[r2SCAN] Zr6Co23 [Fm-3m]: density = 8.35 g/cm³, energy above competing phases = -40 meV/atom, cohesive energy = 5.12 eV/atom, states at Fermi level = 0.68 per eV per atom
[r2SCAN] GeSe2 (germanium(IV) selenide) [Fd-3m]: magnetic moment = 0.00 μB/atom
[r2SCAN] ilmenite potassium metaantimonate, (0001) slab: ionization potential = 4.15 eV
[strained cells' levels (r²SCAN, without spin-orbit coupling)] SrTiGeO5 [P21/c]: holes' deformation potential = 1.4 eV
[HSE06] MnFeGaO4 [Imma]: free path beyond which half of the heat is carried at 300 K by the Boltzmann equation in HSE06 = 111.6 nm, share of the heat-carrying phonons' scattering that is by four-phonon collisions at 300 K by the Boltzmann equation in HSE06 = 4.3 %
[r2SCAN] BaCdOTe [P4/nmm]: bulk modulus = 15 GPa
[PBE0] zircon-type hafnium orthosilicate: calculated band gap = 8.02 eV [lab value: HfSiO4 (amorphous): band gap 6.0 eV]
[HSE06] CuGeAsTe [R3m]: formation energy = -0.08 eV/atom
[AMSET without the carriers' screening of phonons (r²SCAN's bands fitted to HSE06's, with spin-orbit coupling)] LiAlSe2 [Pna21]: mobility of electrons at 600 K by AMSET = 41 cm²/(V s), peak power factor with electrons at 600 K by AMSET = 6.7 μW/(cm K²), Seebeck coefficient with 10¹⁹ electrons per cm³ at 600 K by AMSET = -262 μV/K, peak figure of merit with electrons at 600 K for an assumed lattice = 0.24, mobility of electrons at 600 K by AMSET along the second-best axis = 39 cm²/(V s), rate at which polar phonons scatter electrons in the pure crystal at 600 K = 111.7 per ps
[rev-vdW-DF2] TaWSe4 [P-6m2]: magnetic moment = 0.00 μB/atom
[r2SCAN] ScAlO3 [R-3]: electronic permittivity = 3.84, lowest optical vibration at Γ = 238 cm⁻¹, highest vibration at Γ, with the longitudinal shift = 803 cm⁻¹, mean frequency of the polar vibrations = 352 cm⁻¹
[HSEsol] Cs5Te3 [I4/m] (remark: without LO-TO splitting): highest zone-center phonon = 180 cm-1
[r²SCAN, at 300 K with vibrations] Zn2CoTa2O8 [C2/c]: volume at 300 K with vibrations by r2SCAN = 12.30 Å³ per atom
[HSE06] WSb14O24 [P1]: calculated band gap = 4.16 eV
[r²SCAN+U] Bi2NiO6 [P42/mnm]: free path beyond which half of the heat is carried at 300 K by the Boltzmann equation in r2SCAN+U = 52.6 nm, share of the heat-carrying phonons' scattering that is by four-phonon collisions at 300 K by the Boltzmann equation in r2SCAN+U = 7.2 %, share of the lattice thermal conductivity in r2SCAN+U at 300 K that is left in grains of 50 nm = 49.8 %
[r2SCAN] Suzuki phase Na6CdCl8: formation energy = -1.96 eV/atom
[phonons alone in PBEsol, at 300 K] ordered Hf0.5Zr0.5N [R-3m]: mean free path of electrons at 300 K = 6.0 nm
[r²SCAN+rVV10] BiInTe [Pnma]: density = 7.23 g/cm³, energy above competing phases = -13 meV/atom, cohesive energy = 2.87 eV/atom
[r2SCAN] double perovskite Sr2CrTaO6: magnetisation = 0.00 T
[PBEsol] ScMo [Pm-3m], (211) slab: work function = 3.16 eV
[r2SCAN] YTi2O5 [Pmmn]: magnetic moment = 0.00 μB/atom
[HSE06] monoclinic aluminium niobate: electronic permittivity = 3.70, lowest optical vibration at Γ = 125 cm⁻¹, highest vibration at Γ, with the longitudinal shift = 1065 cm⁻¹
[r²SCANh] Ba2Ti6O11N2 [Cm]: calculated band gap = 2.95 eV
[HSE06] Ca4MnS5 [I-4]: calculated least direct gap = 3.91 eV
[Boltzmann equation in the hybrid HSE06] GaSiO3 [P-31m], temperature: 300: mean lattice thermal conductivity at 300 K by the Boltzmann equation in HSE06 = 27.81 W/(m K), lattice thermal conductivity in its worst direction at 300 K by the Boltzmann equation in HSE06 = 27.60 W/(m K), ratio of the best direction's lattice thermal conductivity to the worst's at 300 K by the Boltzmann equation in HSE06 = 1.02, mean width of the phonons, as a share of their frequency, at 300 K by the Boltzmann equation in HSE06 = 1.18 %, share of the lattice thermal conductivity that is tunnelling between modes at 300 K by the Boltzmann equation in HSE06 = 1.45 %
[r2SCAN] MgGa2SnAs4 [I-42m], gap: HSE06, wavelength: 589, thickness: 500: calculated Kane energy of the transition across the least direct gap = 8.09 eV
[r²SCAN+rVV10, for the best-conducting or the mean polarisation] Y6IrSe5 [C2/m] (remark: above a zero of ε1 at 0.69 eV that is too damped to count): energy of the lowest plasmon for the best-conducting or the mean polarisation = 16.43 eV
[r2SCAN] CrO2 (chromium(IV) oxide) [Pnma]: largest atomic moment = 1.80 μB, magnetisation = 0.75 T, lead of parallel spins over the best other order = 54 meV per magnetic atom [lab value: CrO2 (rutile, P42/mnm): saturation magnetisation 0.647 T (293 K)]
[r2SCAN] Y2Te3 (yttrium sesquitelluride) [Fddd], (001) slab: surface energy = 0.40 J/m2
[r2SCAN] Hf3Te [Pm-3m]: root-mean-square Fermi velocity = 4.64 10⁵ m/s, plasma frequency along a = 4.66 eV, plasma frequency along b = 4.66 eV, plasma frequency along c = 4.66 eV
[r2SCAN] Rh5Pt4 [I4/mmm]: volume = 14.4 Å³/atom
[HSE06] anti-PbCl2-type caesium selenide: calculated least direct gap = 2.92 eV